According to r²SCAN+rVV10, FrBi2Cl7 (space group Cmmm, orthorhombic) has a density of states effective mass for electrons of 0.57 mₑ, a conduction band effective density of states Nc at 300 K of 1.1e+19 cm^-3, an energy separation to the next conduction band of 0.54 eV, a hole effective mass mh* of 0.53 mₑ, a mh* (DOS) of 0.79 mₑ and an effective density of states in the valence band at 300 K of 1.8e+19 cm^-3.
According to DFT-r2SCAN, Cu3(SeO3)2Cl2 (space group P-1) has a density of states effective mass for electrons of 9.3 mₑ, a conduction band effective density of states Nc at 300 K of 7.2e+20 cm^-3, an energy separation to the next conduction band of the same spin of 0.01 eV, a hole effective mass mh* of 5.5 mₑ, a mh* (DOS) of 5.7 mₑ and an effective density of states in the valence band at 300 K of 3.4e+20 cm^-3.
At the DFT-r2SCAN level, Sr3GeN3 (space group R-3, rhombohedral) shows a density of states effective mass for electrons of 1.0 mₑ, a conduction band effective density of states Nc at 300 K of 2.6e+19 cm^-3, an energy separation to the next conduction band of 1.99 eV, a hole effective mass mh* of 1.1 mₑ, a mh* (DOS) of 2.3 mₑ and an effective density of states in the valence band at 300 K of 8.9e+19 cm^-3.
According to r²SCAN+rVV10, K2BiAuCl6 (space group P1) has a density of states effective mass for electrons of 2.3 mₑ, a conduction band effective density of states Nc at 300 K of 9e+19 cm^-3, an energy separation to the next conduction band of 0.49 eV, a hole effective mass mh* of 2.4 mₑ, a mh* (DOS) of 5.4 mₑ and an effective density of states in the valence band at 300 K of 3.1e+20 cm^-3.
At the DFT-r2SCAN level, Rb2TeF8 (space group Imm2, orthorhombic) shows a density of states effective mass for electrons of 1.3 mₑ, a conduction band effective density of states Nc at 300 K of 3.7e+19 cm^-3, an energy separation to the next conduction band of 4.72 eV, a mh* (DOS) of 18 mₑ, an effective density of states in the valence band at 300 K of 1.9e+21 cm^-3 and a VB1–VB2 splitting of 0.24 eV.
At the r²SCAN+rVV10 level, CdBeTe2 (space group Cm) shows a density of states effective mass for electrons of 0.43 mₑ, a conduction band effective density of states Nc at 300 K of 7e+18 cm^-3, an energy separation to the next conduction band of 0.03 eV, a hole effective mass mh* of 0.38 mₑ, a mh* (DOS) of 0.70 mₑ and an effective density of states in the valence band at 300 K of 1.5e+19 cm^-3.
At the r²SCAN+rVV10 level, CH2N5Rb (space group Pnma, orthorhombic) shows a density of states effective mass for electrons of 15 mₑ, a conduction band effective density of states Nc at 300 K of 1.5e+21 cm^-3, an energy separation to the next conduction band of 0.00 eV, a hole effective mass mh* of 13 mₑ, a mh* (DOS) of 10 mₑ and an effective density of states in the valence band at 300 K of 8.3e+20 cm^-3.
According to DFT-r2SCAN, Sr2(HF)2(HF2)2(PF6)F (space group P4_122, tetragonal) has a density of states effective mass for electrons of 0.60 mₑ, a conduction band effective density of states Nc at 300 K of 1.2e+19 cm^-3, an energy separation to the next conduction band of 0.25 eV, a hole effective mass mh* of 22 mₑ, a mh* (DOS) of 16 mₑ and an effective density of states in the valence band at 300 K of 1.5e+21 cm^-3.